* near-interface C_O plus H in an a-HfO₂/a-In₂O₃ stack, 6.4 Å into the amorphous In2O3 from interface 1: hybrid DFT (HSE06) (remark: one site in one model; includes a wider rearrangement of the stack; an unsure charge correction; not checked against measurements) binding energy (positive if bound) relative to a free H atom (charge +5 before and after) 4.37 eV, binding energy (positive if bound) relative to a free H atom (charge +4 before and after) -1.05 eV
* near-interfacial P_Ge defect with H incorporated in GeO₂-on-Ge(001), 3.6 Å into the Ge from interface 1: HISS (remark: one site in one model; the passivant doesn't stay bonded at the defect; not checked against measurements) binding energy (positive if bound) relative to a free H atom (charge -1 before and after) 1.42 eV